DFT results

| formula | system | functional | remark | rising-edge energy at 0.25 Mb in the O K-edge absorption spectrum [eV] | normalized first moment of the O K-edge XAS spectrum over 528–548 eV [eV] | energy of the absorption maximum in the single-peaked O K-edge spectrum [eV] |
|---|---|---|---|---|---|---|
| amorphous mixed oxide of indium, gallium and zinc in the atomic proportions 2:2:1 | O atom (of a hydroxyl; neighbours Ga at 1.93 Å (which has 4 O), Zn at 2.05 Å (4 O), In at 2.24 Å (6 O); H at 0.980 Å; 0.98 Å from the defect) at interstitial H (charge +1; as a hydroxyl; nearest metals Ga at 2.4 Å, Zn at 2.6 Å, In at 2.7 Å, Ga at 2.8 Å and In at 2.9 Å), 1 eV broadening, energy scale calibrated to ZnO's measured peak | LAK with a full core hole on r²SCAN geometries | such values missed their lab check; a learned potential made the glass | 534.56 | 539.53 | 538.1 |